DFT results

crystal, symmetry, case, functional, result
Sr₂YSbO₆ (112̄0) surface, R3̄, 5.9 Å film, HISS, computed electronic band gap 4.70 eV
TiSn4S2Se8, P3m1, -, r2SCAN+D3(BJ), lattice constant a 3.743 Å; lattice parameter c 30.67 Å